Crystal, Symmetry, Case, Theory, Result
Ni3In, P63/mmc, "(0001) surface, 10.4 Å film", PBEsol+DMFT, max. long-lived d moment (PM state) 0.329 Bohr magnetons; maximum instantaneous local moment of a d shell 1.014 Bohr magnetons; mass enhancement m*/m 2.105
BaMoFeP₂(1 0 0) surface, #119, 7.7 Å film, PBEsol+DMFT, max. long-lived d moment (PM state) 1.909 Bohr magnetons; maximum instantaneous local moment of a d shell 2.288 Bohr magnetons
LiFePb₂O₆, #146, -, PBEsol+DMFT, max. long-lived d moment (PM state) 1.339 Bohr magnetons; maximum instantaneous local moment of a d shell 1.912 Bohr magnetons
pseudobrookite-type Sc₂TiO₅(0 0 1) surface, -, 15.0 Å film, PBEsol+DMFT, max. long-lived d moment (PM state) 0.000 Bohr magnetons; maximum instantaneous local moment of a d shell 1.190 Bohr magnetons
MgNi₂In, #194, -, PBEsol+DMFT, max. long-lived d moment (PM state) 0.091 Bohr magnetons; maximum instantaneous local moment of a d shell 0.936 Bohr magnetons; mass enhancement m*/m 1.346
InCrS3, Cmc21, -, PBEsol+DMFT, max. long-lived d moment (PM state) 3.150 Bohr magnetons; maximum instantaneous local moment of a d shell 3.352 Bohr magnetons
ordered CrS₁.₅Se₀.₅, #156, "V_Se⁰, 24-atom cell", PBEsol+DMFT, max. long-lived d moment (PM state) 1.623 Bohr magnetons; maximum instantaneous local moment of a d shell 2.440 Bohr magnetons
LiCu₃MnSe₄, #215, "Bi_Mn, 1 in 4", PBEsol+DMFT, max. long-lived d moment (PM state) 3.637 Bohr magnetons; maximum instantaneous local moment of a d shell 3.816 Bohr magnetons
MnFe₂Ni₃(1 1 0) surface, #38, 3.7 Å film, PBEsol+DMFT, max. long-lived d moment (PM state) 3.881 Bohr magnetons; maximum instantaneous local moment of a d shell 3.971 Bohr magnetons
Hf₂Ti₂P₅, #12, -, PBEsol+DMFT, max. long-lived d moment (PM state) 0.029 Bohr magnetons; maximum instantaneous local moment of a d shell 1.555 Bohr magnetons; mass enhancement m*/m 1.075
RhCo, P4/mmm, "(110) surface, 9.2 Å film", PBEsol+DMFT, max. long-lived d moment (PM state) 1.551 Bohr magnetons; maximum instantaneous local moment of a d shell 1.907 Bohr magnetons; mass enhancement m*/m 3.006
Ti2Pt2S5O3, Cm, -, PBEsol+DMFT, max. long-lived d moment (PM state) 0.047 Bohr magnetons; maximum instantaneous local moment of a d shell 1.412 Bohr magnetons; mass enhancement m*/m 1.032